1. Li2(OH)Cl (Pnma): r²SCAN shifted to the HSE06 gap refractive index n along [100] at λ = 589 nm 1.49, index of refraction for b-polarized light (589 nm) 1.49, n (E ∥ c, λ = 589 nm) 1.51
2. Mn3GeBr8 (R-3m): r²SCAN+U+rVV10 shifted to the HSE06 gap refractive index at 589 nm (E ⊥ c) 2.18, n (E ∥ c, λ = 589 nm) 2.10
3. BrCl (Cmcm): r²SCAN+rVV10 shifted to the HSE06 gap refractive index n along [100] at λ = 589 nm 1.66, index of refraction for b-polarized light (589 nm) 2.36, n (E ∥ c, λ = 589 nm) 3.13
4. Ca2GeTe3 (Immm): r²SCAN+rVV10 shifted to the HSE06 gap refractive index n along [100] at λ = 589 nm 3.65, index of refraction for b-polarized light (589 nm) 3.13, n (E ∥ c, λ = 589 nm) 3.48
5. SrBi2SnO6 (R3): r²SCAN shifted to the HSE06 gap + spin-orbit coupling refractive index at 589 nm (E ⊥ c) 2.41, n (E ∥ c, λ = 589 nm) 2.33
6. C16H11BrN2O3 (P-1): r²SCAN+rVV10 shifted to the HSE06 gap refractive index at 589 nm at 3° to the c axis 1.60, index of refraction at 589 nm approximately perpendicular to the bc-plane 2.07, refractive index at 589 nm in a direction 24° from the b axis 2.17
7. ScHS (P-6m2): r²SCAN shifted to the HSE06 gap refractive index at 589 nm (E ⊥ c) 3.41, n (E ∥ c, λ = 589 nm) 3.26
8. RbGaI2 (R-3m): r²SCAN+rVV10 shifted to the HSE06 gap refractive index at 589 nm (E ⊥ c) 2.20, n (E ∥ c, λ = 589 nm) 2.14